Simulation summary

We ran RPBE//rev-vdW-DF2 on the reaction Ta((CH3)3CN)(N(CH3)2)* → Ta(N(CH3)2)* + (CH3)3CN* on Si-terminated TaSi2(10-12) (remark: this method puts whole depositions too far uphill) and found that its reaction energy (each species adsorbed separately) is 0.34 eV.
When Ru at the Mo/TiN coincidence phase boundary, (110) plane of Mo against the Ti-terminated (111) plane of TiN (1 solute per 0.98 nm², 14:13 surface unit cell match, twist angle 0.8°, TiN strain 0.2% and -2.7%) is calculated with r²SCAN (remark: not checked against measurements; an idealized interface, with no sites tried inside the TiN), the free-surface segregation energy from a substitutional site in bulk Mo (negative if bound) (solute on the Mo fracture surface) is -0.63 eV.
When InMe3 adsorbed on hydroxylated monoclinic HfO2(-111), with 2.3 terminal OH and 2.3 bridging OH per nm² (associative (non-dissociative) adsorption at 0.76 nm⁻²) is calculated with RPA+rSE@PBEsol//r2SCAN+rVV10 (remark: not checked against measurements), the adsorption energy (negative if bound) is -1.37 eV.
We ran r2SCAN+rVV10//PBE0-D3(BJ) on the gas-phase reaction CH3CH2CH2CH3 → CH3CH2CH2 + CH3 (remark: not checked against measurements) and found that its reaction enthalpy at 298 K is 338.3 kJ/mol.
We ran transition-state theory on optB88-vdW//r2SCAN+rVV10 on tricarbonyl(trimethylenemethane)ruthenium adsorbed on a full inhibitor layer of butyltrihydroxysilane (bound by Si(nBu)(OH)3 → SiC4H11O3* + ½ H2; 5.6 per nm²), less one molecule per cell, on bare TiN(100) surface (1.78 nm² periodic slab, gas held at 10 Pa) (remark: not checked against measurements; with estimated vibrations) and found that its log10 of the equilibrium fractional coverage by the intact molecule, ignoring reactions (250 °C) is -6.3.
When one Ir atom on free-standing pristine monolayer h-BN is calculated with rev-vdW-DF2 on r2SCAN+rVV10 geometries (remark: the same calculation in r2SCAN+rVV10 missed its lab check), the binding energy (at its deepest site, against the free atom, positive if bound) is 0.99 eV and the energy relative to the free atom (at the transition state for passing through) is 4.20 eV.
We ran r²SCAN on an O-site vacancy next to a Zr-site vacancy in monoclinic zirconium dioxide (q = -2, 3-fold coordinated O site, host O–Zr bond lengths 2.05–2.16 Å) (remark: such values missed their lab check) and found that its initial-state O 1s binding-energy shift from the perfect crystal (one atom 2.2 Å from the defect's centre) is -0.73 eV, its initial-state O 1s binding-energy shift from the perfect crystal (one atom 2.3 Å from the defect's centre) is -1.10 eV, its initial-state O 1s binding-energy shift from the perfect crystal (one atom 2.5 Å from the defect's centre) is -0.98 eV, its initial-state O 1s binding-energy shift from the perfect crystal (one atom 2.6 Å from the defect's centre) is -0.86 eV, its initial-state O 1s binding-energy shift from the perfect crystal (one atom 3.0 Å from the defect's centre) is -0.06 eV and its initial-state O 1s binding-energy shift from the perfect crystal (one atom 3.1 Å from the defect's centre, the lower in value of 2 sorts there) is -0.31 eV.
We ran r²SCAN on an O atom (bonded to 4 Zn; 3.99 Å from the defect) at interstitial H (charge -1; as a hydroxyl; nearest metals Zn at 2.4 Å, Zn at 2.6 Å, Zn at 2.7 Å, Zn at 2.7 Å and Zn at 2.9 Å) in amorphous In-Zn oxide (In:Zn = 1:1) (remark: such values missed their lab check; a learned potential made the glass; it may ionize in a larger cell; metals trap two of the electrons, and in HSE06 such forms are almost never as stable as charge +1; includes a lasting rearrangement of the glass) and found that its quadrupole coupling C_Q of ¹⁷O is 1.09 MHz and its field-gradient asymmetry η is 0.71.
When an O atom (bonded to 2 In, 1 Ga and 1 Zn; 2.72 Å from the defect) at an O vacancy (charge +2; the missing O was bonded to 1 In and 3 Zn; nearest metals Zn at 2.2 Å, In at 2.2 Å, Zn at 2.4 Å, Zn at 2.5 Å and Zn at 3.3 Å) in InGaZnO4 in the amorphous phase is calculated with HSE06 on r2SCAN geometries (remark: such values missed their lab check; a learned potential made the glass), the quadrupole coupling C_Q of ¹⁷O is -3.05 MHz.
When atomic N adsorbed on bare Si0.5Ge0.5(100), with buckled dimers (p(2×2)) (0.82 adsorbates per nm²) is calculated with r2SCAN+rVV10 (remark: the gap nearly closes, so it's sensitive to the cell and method; one random arrangement of the alloy; a bond of the surface opens), the deformation energy of the surface is 1.23 eV, the interaction energy of the deformed adsorbate and surface is -6.42 eV, the nonlocal dispersion term of the adsorption energy is -0.11 eV, the zero-point energy change on adsorption is 0.11 eV and the highest harmonic wavenumber of the adsorbate is 1006 cm-1.
When V_Ru-mediated Ge_Ru diffusion in hcp ruthenium [P63/mmc] (path: the lowest for long-range travel) is calculated with GGA-PBEsol (remark: a rival form or path lies close; this method missed its lab check), the migration barrier at a hydrostatic volume change of -1.5% is 2.195 eV, the migration barrier at a hydrostatic volume change of +1.5% is 2.062 eV, the migration barrier at -2% biaxial strain in the (001) plane is 2.272 eV, the migration barrier at +2% biaxial strain in the (001) plane is 1.943 eV, the migration barrier at -1% strain under uniaxial stress along [100] in the most favourable orientation is 2.073 eV and the migration barrier at +1% strain under uniaxial stress along [100] in the most favourable orientation is 2.060 eV.
When SiCl2F2(ads) → SiCl2F(ads) + F(ads) on Ni-terminated δ-Ni2Si(100) (axes b < a < c) is calculated with harmonic transition-state theory on rev-vdW-DF2 (remark: this method missed its lab check on barriers; the path may rise further; only an estimate, as no saddle converged; further bonds break past the saddle), the log10 of the forward rate constant in s⁻¹ (200 °C) is 10.9, the log10 of the forward rate constant in s⁻¹ (300 °C) is 11.1, the log10 of the forward rate constant in s⁻¹ (400 °C) is 11.3, the log10 of the backward rate constant in s⁻¹ (300 °C, per site at unit coverages) is 8.5 and the log10 of the reaction probability per collision from the gas (300 °C) is -0.1.
When NH3 on clean NiSi(010) (Pnma setting, b the shortest axis) (associative (non-dissociative) adsorption at 0.89 nm⁻²) is calculated with RPBE (remark: not checked against measurements; the thin slab distorts; the surface is metastable, as it has a lower form), the adsorption energy (negative if bound) is -0.70 eV.
When the fourth transition state in the aqueous cleavage of the Si-O bond of Si(OH)2F-OSi(OH)3 (a cluster model of SiO2) by water (helped by NH4⁺) (3 further explicit waters, etchant at 1 mol/L, associative path; at this point: Si-O breaks) is calculated with B3LYP-D4/C-PCM, the Si-O distance (bond to the leaving group) is 2.271 Å and the magnitude of the imaginary frequency is 132 cm-1.
We ran HSE06 on r2SCAN geometries on an O atom (bonded to 3 Ga; 2.58 Å from the defect) at an O vacancy holding one H (charge -1; as H on metal; the missing O was bonded to 3 Ga; nearest metals Ga at 1.8 Å, Ga at 1.9 Å, Ga at 2.2 Å, Ga at 3.3 Å and Ga at 3.9 Å) in amorphous In-Ga-O with In:Ga = 1:5 (remark: such values missed their lab check; a learned potential made the glass; metals trap two of the electrons, and in HSE06 such forms are almost never as stable as charge +1) and found that its quadrupole coupling C_Q of ¹⁷O is 6.49 MHz.
We ran scalar-relativistic LDA on a free pair of neutral boron and mercury atoms (lowest state found, impact parameter b = 0, vs. Ecm) (remark: not checked against measurements) and found that its distance of closest approach (at 1000 eV) is 0.4305 Å and its distance of closest approach (at 3000 eV) is 0.2814 Å.
When the gas-phase oxidative addition Ru(C6H6) + SiH2Cl2 → Ru(SiH2Cl)(C6H6)Cl is calculated with PBE0-D3(BJ)//ωB97X-D3(BJ) (ωB97X-V for some structures) (remark: the same calculation in ωB97M-V missed its lab check on transition metals' reaction enthalpies), the reaction enthalpy at 298 K is -199.3 kJ/mol.
We ran r2SCAN+rVV10 on P42/nmc-phase HfO2 whose cation sites are 12.5% V and whose anion sites are 6.25% N (zero stress, one Hf28V4O60N4 special quasirandom structure (SQS)) (remark: this method missed its lab check; the tetragonal cell is distorted, and is tetragonal only on average) and found that its energy relative to the polar Pca21 phase is 5.9 meV per formula unit.
When SiH3I* on Si-terminated NiSi2(111) is calculated with optB88-vdW//rev-vdW-DF2 (remark: the same calculation in rev-vdW-DF2 missed its lab check on binding energies), the harmonic free energy of adsorption at 10 Pa (200 °C) is 0.69 eV, the harmonic free energy of adsorption at 10 Pa (300 °C) is 0.92 eV and the harmonic free energy of adsorption at 10 Pa (400 °C) is 1.14 eV.
We ran r²SCAN on polar orthorhombic (Pca21) ZrO2 with Gd on 6.25% of the cation sites, Ce on 3.12% of the cation sites and compensating vacancies on 1.56% of the O sites (stress-free, one quasi-random Zr29Gd2CeO63 cell, single domain, axis 1 the long one and 3 along the polarization as counted from fluorite) (remark: not checked against measurements) and found that its elastic constant C11 is 328 GPa, its elastic constant C22 is 369 GPa, its elastic constant C33 is 368 GPa, its elastic constant C23 is 124 GPa, its elastic constant C13 is 106 GPa and its elastic constant C12 is 131 GPa.
We ran r2SCAN+rVV10 on ClF3 adsorbed on hydroxylated hexagonal La2O3(0001), with 10.0 OH per nm² (coverage 0.83 per nm², intact) (remark: not checked against measurements; one of several forms of this termination; the surface is metastable, as it has a lower form; at best metastable, as a reacted form is lower in r2SCAN+rVV10) and found that its adsorption energy (negative if bound) is -2.09 eV.
When asymmetric CSL grain boundary in bcc W (Σ = 27, 35.4°, (1 -4 1)/(-11 -4 5)) with an C interstitial (site ranked 11 of 77 by stability with a machine-learned interatomic potential (1 = most stable), 0.78 solute atoms/nm²) is calculated with r2SCAN + Landauer transport (remark: this method missed its lab check on pure metals' clean boundaries), the specific resistance added to the clean boundary's is 0.102 fΩ m², the specific resistance is 1.55 fΩ m², the mean electron reflection probability (incident from the (1 -4 1) grain) is 57.6 %, the mean electron reflection probability (incident from the (-11 -4 5) grain) is 56.6 % and the Landauer conductance per area is 0.3673 ×10¹⁵ S/m².
We ran HSE on interstitial B in BN [F-43m] (charge +2, spin 1/2, about C3v symmetry, nucleus: B with 4 N at 1.47 to 1.71 Å and 1 B at 1.72 Å, 1.72 Å from the atom with the most spin, mean of 3 alike) (remark: this charge is never the stable one; in a test radical the isotropic part was over 25% off the all-electron value) and found that its isotropic ¹¹B hyperfine coupling a is -6.16 MHz and its axial ¹¹B hyperfine coupling b (A∥ = a + 2b) is 3.88 MHz.
When the elementary step Mo(C2H5)I3* + * → MoI3* + C2H5* on Mo(110) is calculated with harmonic transition-state theory on optB88-vdW//rev-vdW-DF2 (remark: the same calculation in rev-vdW-DF2 missed its lab check on barriers; a bond is so stretched that an adsorbate may be little more than its pieces; the barrier may be too low, as DFT didn't follow the whole path), the log10 of the backward rate constant in s⁻¹ (300 °C, per site at unit coverages) is 6.6.
We ran rev-vdW-DF2//r2SCAN+rVV10 on the etch step (*N)2(*NH)SiF + HF(g) + HF(g) → (*N)(*NH)SiF2 + *NH + HF(g) (HF breaking the Si-N back bond (to *N), with a second HF as the proton's relay) on (0001)-oriented β-Si3N4 covered by OH and NH species at respective areal densities of 6.0 and 6.0 per nm² (simulation box with 1.50 nm² in-plane area) (remark: not checked against measurements; the surface is metastable, as it has a lower form) and found that its co-adsorption energy of both molecules before reaction (negative if bound) is -0.86 eV, its reaction energy (from the separated reactants to the separated products) is 0.09 eV, its reaction energy (from the separated reactants to the separated products, at the best site found) is -0.14 eV and its reaction energy (from the separated reactants to the adsorbed products, before desorption) is -0.15 eV.
When monoclinic ZrO2 of space group P21/c doped with Al (6.25% of cation sites) and Ce (3.12% of cation sites), compensated by vacancies on 1.56% of O sites (zero stress, one Zr29Al2CeO63 special quasirandom structure (SQS)) is calculated with r2SCAN+rVV10 (remark: not checked against measurements), the shortest edge of the pseudocubic cell is 5.130 Å, the middle edge of the pseudocubic cell is 5.200 Å and the longest edge of the pseudocubic cell is 5.284 Å.
We ran r2SCAN on r2SCAN+rVV10 geometries on a C atom (bonded to 3 H and C) of gaseous acetonitrile (MeCN) (isolated molecule) and found that its Bader charge of C (ground state) is 0.10 e and its Bader charge of C (with the core hole, counting its charge) is -1.09 e.
When the aqueous cleavage of the Ge-S bond of Ge(OH)3-SGeH3 (a cluster model of sulfur-passivated germanium) by H2O2 (keeping its O-O bond) (1 M etchant, 3 more waters treated explicitly, associative channel) is calculated with r2SCAN-D4/SMD//B3LYP-D4 (remark: this method missed its lab check), the Gibbs energy barrier at 25 °C (largest rise from the reactants or any minimum reached first) is 82.0 kJ/mol and the log10 of the Eyring rate per bond in s⁻¹ (25 °C, 1 mol/L of etchant) is -1.6.
When the gas-phase reaction WCl5 + Si(NH2)(OSiH3)3 → W(NH2)Cl4 + SiCl(OSiH3)3 (second reactant: a molecular model of an amino group on oxide; surface modeled: silicon oxynitride) is calculated with PW6B95-D3(BJ)//ωB97X-D3(BJ) (remark: not checked against measurements; strong spin-orbit coupling is left out), the activation enthalpy at 298 K (from separated reactants, doublet path) is -8.3 kJ/mol.
We ran HSE on Al_Ga near the a-SiO2/a-InGaZnO4 interface (model 2) (d_int = 4.1 Å (in a-InGaZnO4, from interface #1)) (remark: one site in one model; shallow levels aren't counted) and found that its stable charge across the gap of amorphous InGaZnO4 is 0.00 e.
When the L12 Al3Sc(111) / about 10 Å of melt-quenched TiN / L12 Al3Sc(111) junction (lowest-energy of 3 small cells, bottom to top, close-packed rows parallel, twin-related leads) is calculated with r2SCAN + Landauer transport (remark: this method missed its lab check on sharp joins of pure metals; a learned potential made the glass; the film has reacted with the leads; it has moments that may be an artifact), the specific resistance of one spin channel alone (spin up) is 11.0 fΩ m² and the specific resistance of one spin channel alone (spin down) is 10.9 fΩ m².
We ran ωB97X-D3(BJ) on gaseous POBr⁻ (doublet, anion of: bromooxophosphorus) and found that its harmonic wavenumber (mode 1 of 3 in ascending order) is 179 cm-1, its harmonic wavenumber (mode 2 of 3 in ascending order) is 310 cm-1 and its harmonic wavenumber (mode 3 of 3 in ascending order) is 1171 cm-1.